First-principles data

ordered Sc0.0625Ga0.9375N (#217) by HSE06 → computed E_g 3.17 eV
ZrGe (#63) by r2SCAN → computed E_g 0.00 eV [experiment: ZrGe (Pnma): band gap 0 eV (metallic, no gap)]
Fe2NiO4 (#91) by HSE06 → computed E_g 2.95 eV
TlAsO2 (#57) by HSE06 → computed E_g 3.22 eV
Zn2TlLiS4 (#121) by HSE06 → computed E_g 2.42 eV
Th2PtN2 (#164) by HSE06 → computed E_g 0.97 eV
LiAsO3 (C2/c) by HSEsol → computed E_g 5.47 eV
AgSb2Te3Cl (#11) by HSE06 → computed E_g 0.46 eV
Zn2HgS3 (#43) by HSE06 → computed E_g 2.09 eV
Sn5Se8 (#166) by r2SCAN+rVV10 → computed E_g 0.00 eV
Ba2CdZnTe4 (I-42m) by HSE06 → computed E_g 1.76 eV
AlBeMgF7 (#198) by HSE06 → computed E_g 9.49 eV
PbNa2S2 (#164) by HSE06 → computed E_g 2.39 eV
AcVO4 (I41/amd) by HSE06 → computed E_g 4.67 eV
B1 ZnO by r2SCAN → computed E_g 1.57 eV [experiment: ZnO (phase not stated): band gap 3.35 eV (bulk literature value)]
Be2Ni5Ta (#123) by r2SCAN → computed E_g 0.00 eV